aqueous [ZnBr2(H2O)2], tetrahedral, singlet | ωB97M-V/SMD//B3LYP-D4 with no outer waters | q_IAO(Zn) 1.43 e | average Br ligand charge (IAO) -0.78 e | mean q_IAO per H₂O ligand 0.07 e | intrinsic atomic orbital (IAO) charge of the most positive hydrogen 0.442 e
aqueous [Zn(C₂H₃O₂)₃(H₂O)₃]⁻ ion, octahedral, singlet, ligand bound by 3 carboxyl O; ligand, in any protonation state: acetate | ωB97M-V/SMD//B3LYP-D4 with no outer waters | q_IAO(Zn) 1.54 e | mean intrinsic atomic orbital charge per acetate ligand -0.80 e | mean q_IAO per H₂O ligand -0.05 e | intrinsic atomic orbital (IAO) charge of the most positive hydrogen 0.415 e